Simulation summary

Rh2YGe2 (space group I4/mmm, No. 139) (r2SCAN structure) was studied in LAK, where its ρ₀λ product along a (constant mean free path approximation) equals 21.3 ×10⁻¹⁶ Ω m², its product of bulk resistivity and electron mean free path for current along c, with constant mean free path equals 11.7 ×10⁻¹⁶ Ω m² and its ρλ (constant λ, from direction-averaged σ) equals 16.7 ×10⁻¹⁶ Ω m².
Within LAK, Ga2Cd2Sr (space group I4/mmm, No. 139) (r2SCAN structure) is found to have a ρ₀λ product along a (constant mean free path approximation) of 17.5 ×10⁻¹⁶ Ω m², a product of bulk resistivity and electron mean free path for current along c, with constant mean free path of 11.5 ×10⁻¹⁶ Ω m² and a ρλ (constant λ, from direction-averaged σ) of 14.9 ×10⁻¹⁶ Ω m².
Within DFT-PBEsol, TaPbS2 (space group P63/mmc, No. 194) (r2SCAN structure) is found to have a ρ₀λ product along a (constant mean free path approximation) of 16.3 ×10⁻¹⁶ Ω m², a product of bulk resistivity and electron mean free path for current along c, with constant mean free path of 47.9 ×10⁻¹⁶ Ω m² and a ρλ (constant λ, from direction-averaged σ) of 20.9 ×10⁻¹⁶ Ω m².
Within hybrid DFT (HSE06), Al2Ru3La5 (space group I213, No. 199) (r2SCAN structure) is found to have a ρλ at constant λ of 33.7 ×10⁻¹⁶ Ω m².
TlPd2Li (space group I4/mmm, No. 139) (r2SCAN structure) was studied in DFT-PBEsol, where its ρ₀λ product along a (constant mean free path approximation) equals 17.6 ×10⁻¹⁶ Ω m², its product of bulk resistivity and electron mean free path for current along c, with constant mean free path equals 7.71 ×10⁻¹⁶ Ω m² and its ρλ (constant λ, from direction-averaged σ) equals 12.3 ×10⁻¹⁶ Ω m².
Within DFT-PBEsol, Al5Mo (space group R-3c) (r2SCAN structure) is found to have a ρ₀λ product along a (constant mean free path approximation) of 22.3 ×10⁻¹⁶ Ω m², a product of bulk resistivity and electron mean free path for current along c, with constant mean free path of 19.8 ×10⁻¹⁶ Ω m² and a ρλ (constant λ, from direction-averaged σ) of 21.4 ×10⁻¹⁶ Ω m².
Within DFT (r2SCAN), AuBe5 (space group F-43m) (r2SCAN structure) is found to have a ρλ at constant λ of 13.3 ×10⁻¹⁶ Ω m².
Within r2SCAN + SOC, NbIr (space group Pmma) (r2SCAN structure, axes b < c < a) is found to have a ρ₀λ product along a (constant mean free path approximation) of 12.3 ×10⁻¹⁶ Ω m², a (ρ₀λ)_b, constant mean free path of 6.66 ×10⁻¹⁶ Ω m², a product of bulk resistivity and electron mean free path for current along c, with constant mean free path of 8.83 ×10⁻¹⁶ Ω m² and a ρλ (constant λ, from direction-averaged σ) of 8.70 ×10⁻¹⁶ Ω m².